| formula | space group | case | theory | remark | result |
|---|---|---|---|---|---|
| monoclinic HfO2 | P21/c | Ti on Hf's site next to Zr on Hf's site, charge +1, spin 1/2, about C1 symmetry, nucleus: O with 3 Hf at 2.15 to 2.24 Å and 1 Ti at 2.24 Å, 2.83 Å from the atom with the most spin | HSE | - | p-orbital spin population in the atom's PAW sphere 0.016 electrons |
| gaseous P(NEtMe)2(OH)⁺ | - | doublet, cation of: bis(ethylmethylamino)(hydroxy)phosphine | ωB97X-D3(BJ) | - | E_ZPE 6.545 eV |
| bare molybdenum (110) substrate | - | band of the antisymmetric deformation of CH3 bonded to In and Mo (the lower in wavenumber of 2 such; one mode per cell) at the reacting site after the step InMe3 → InMe2* + Me*, 1.1 nm² cell | rev-vdW-DF2 | not checked against measurements; the product may have lower forms | infrared band strength per cell for out-of-plane polarisation 0.1 km/mol |
| gas-phase dissociative ionization e⁻ + Sc(tBu)Cl2 → Sc(tBu)Cl + Cl⁺ + 2 e⁻ | - | - | ωB97M-V//ωB97X-D3(BJ) | not checked against measurements | reaction threshold energy from thermochemistry at 0 K 18.35 eV |